First-principles data

F-for-O substitution in amorphous In-Zn oxide with 2 In to every 1 Zn, at an O site originally bonded to Zn at 1.87 Å, In at 2.04 Å, Zn at 2.05 Å, Fermi level at the conduction band minimum, against ½F2 and ½O2 by DFT (r2SCAN) (remark: a learned potential made the glass; not checked against measurements; one site in one model) => defect formation energy E^f[X^q] for q = +1 -1.69 eV
EtCp adsorbed on Ni(111) by r2SCAN+rVV10//rev-vdW-DF2 (remark: the same calculation in rev-vdW-DF2 missed its lab check) => formation energy ΔEf with respect to gaseous CH₄ and H₂ 6.02 eV
one extra H2O molecule (intact or dissociated into two OH groups) in amorphous In-Ga-Zn-O (In:Ga:Zn = 1:1:2), at a site beside a void where it rests at charge 0 as two hydroxyls, with O bonded to Ga at 1.86 Å, In at 2.21 Å, and O bonded to Zn at 1.96 Å, Zn at 2.11 Å, In at 2.22 Å, Fermi level at the conduction band minimum, against water vapour by HSE06 (relaxed in HSE06) (remark: a learned potential made the glass; not checked against measurements, and a related check on crystals missed; without dispersion; one site in one model) => defect formation energy E^f[X^q] for q = 0 -0.91 eV
cyclic surface species [C(C(C)(CH))CHCHCCHCH] on Ru(10-11) by rev-vdW-DF2 (remark: this method missed its lab check) => formation energy ΔEf with respect to gaseous CH₄ and H₂ 8.02 eV
oxygen interstitial (O_i) in a-InGaZnO₄ quenched at a rate of 270 K/ps, at a site where it rests at charge 0 as a peroxide ion, with O bonded to In at 2.17 Å, In at 2.23 Å, In at 2.24 Å, and O bonded to Ga at 1.90 Å, In at 2.25 Å, Fermi level at the conduction band minimum, against ½O2 by DFT (r2SCAN) (remark: a learned potential made the glass; not checked against measurements, and a related check on crystals missed; one site in one model) => defect formation energy E^f[X^q] for q = 0 0.90 eV, defect formation energy E^f[X^q] for q = -2 -0.93 eV
Ru(CH3C(CH)C(CH2)CH3) adsorbed on Ru/Si-terminated CsCl-type RuSi(110) by rev-vdW-DF2 (remark: this method missed its lab check) => formation energy referenced to solid Ru and gas-phase CH₄ and H₂ 5.86 eV
Ti(NH₃)Br₂ adsorbate on the N/Ti-terminated TiN(100) facet by rev-vdW-DF2 (remark: this method missed its lab check) => formation energy (reference phases: Ti(s), HBr(g), NH₃(g), H₂(g)) -4.72 eV
MoCl₂ adsorbate on a Mo/Si-terminated (110) slab of tetragonal MoSi₂ by rev-vdW-DF2 (remark: this method missed its lab check) => formation energy referenced to solid Mo and gas-phase HCl and H₂ -2.27 eV